- antiperovskite K₃OI(100) with a hexagonal GaN(112̄0) overlayer: r2SCAN+rVV10 work of separation 1.68 J/m^2, minimum distance across the interface d_min 1.92 Å, dipole-induced potential shift at the interface 4.04 eV
- pyrochlore Ca₂Nb₂O₇(110) with a cubic AlP(110) overlayer: r2SCAN+rVV10 work of separation 1.04 J/m^2, minimum distance across the interface d_min 1.83 Å, dipole-induced potential shift at the interface 1.56 eV
- orthorhombic PtO₂(100) with a TiO₂(110) [P4₂/mnm] overlayer, lattice match 2: r2SCAN+rVV10 work of separation 1.36 J/m^2, minimum distance across the interface d_min 1.94 Å, dipole-induced potential shift at the interface -0.872 eV
- cubic CaS(100) with a cubic AuZn(100) overlayer: r2SCAN+rVV10 (remark: this method failed a lab check: work of separation) work of separation 0.881 J/m^2